DFT results

| compound | case | theory | remark | energy relative to the mean of the two neighbouring charge states (positive if this form is never stable) [eV] |
|---|---|---|---|---|
| amorphous InGaZnO4 generated with a cooling rate of 270 K/ps | O vacancy holding one H (charge 0; as H on metal; the missing O was bonded to 1 In, 1 Ga and 1 Zn; nearest metals Zn at 1.7 Å, In at 2.1 Å, Ga at 2.5 Å, Zn at 3.2 Å and Zn at 3.5 Å) | HSE06 | not checked against measurements; a learned potential made the glass | 0.95 |